Task: estimate the r2SCAN+rVV10 result for an unsupported 8-cation-layer Hf0.5Zr0.5O2 (011) slab cleaved from the monoclinic P21/c phase (Hf and Zr in alternate planes, with 1 × (O replaced by 2 F) on each face per 38 Å² cell) (remark: not checked against measurements; rough).
Answer: ΔE(S→T) 4.7 eV